DFT results

KLiMoO4 in Cc was studied in r2SCAN, where its potassium electric field gradient (Vzz) equals 1.19 ×10²¹ V/m², its electric field gradient asymmetry η at the potassium nucleus equals 0.26, its K NQCC (absolute value) equals 1.73 MHz, its highest zero-field quadrupole resonance frequency of the K nuclei equals 0.877 MHz, its lithium electric field gradient (Vzz) equals -0.06 ×10²¹ V/m² and its electric field gradient asymmetry η at the lithium nucleus equals 0.18. Within r2SCAN, YbF2 in P4_2/mnm is found to have a mean Bader effective charge QB of Yb of 1.74 e and a mean Bader effective charge QB of F of -0.87 e. LaMgIr2Ga2 in P-3m1 was studied in r2SCAN, where its CIELAB lightness equals 79, its CIE a* equals -1, its CIE b* equals -1 and its metric chroma C*ab equals 2. Within r2SCAN+rVV10, C26H29NO6 in P1 is found to have an electron effective mass m* of 19.00 m_e. Within r2SCAN, Hf6NbIn5 in Cmmm is found to have a DOS(EF) (with SOC) of 0.56 per eV per atom. Within r2SCAN, YPdSn in P-62m is found to have a N_4d(EF) of Y in states/(eV·Y atom) of 0.63, a N_4d(EF) of Pd in states/(eV·Pd atom) of 0.39, a N_5s(EF) of Sn in states/(eV·Sn atom) of 0.021 and a N_5p(EF) of Sn in states/(eV·Sn atom) of 0.50. Y3RuRh2 in Cmmm was studied in r2SCAN, where its interband ε2 at 3 eV equals 9.1 and its interband ε2 at 5 eV equals 9.4. Within r2SCAN+rVV10, KCuAm2Se4 in Cmcm is found to have an occupation n_3p per K atom of 6.0, a centroid of the occupied K 3p PDOS (EF = 0) of -13.84 eV, an occupation n_3d per Cu atom of 9.7, a centroid of the occupied Cu 3d PDOS (EF = 0) of -2.27 eV, an occupation n_6d per Am atom of 2.0 and an occupation n_5f per Am atom of 6.5. Within r2SCAN, NiCu3Zn4 in P4/mmm is found to have an optical reflectivity R at 450 nm of 50 %, an optical reflectivity R at 550 nm of 59 %, an optical reflectivity R at 633 nm of 78 % and an optical reflectivity R at 650 nm of 80 %. Mg3Pt4In in I4/mmm was studied in r2SCAN, where its average Bader volume per Mg atom equals 5.2 Å^3, its average Bader volume per Pt atom equals 24.3 Å^3 and its average Bader volume per In atom equals 15.2 Å^3. AgBSe2 in I-42d was studied in r2SCAN, where its selenium electric field gradient (Vzz) equals -26.6 ×10²¹ V/m² and its electric field gradient asymmetry η at the selenium nucleus equals 0.84. Within r2SCAN, SrRuN3 in P2/m is found to have a bulk resistivity times mean free path along the axis where the product is largest of 69.0 ×10⁻¹⁶ Ω m².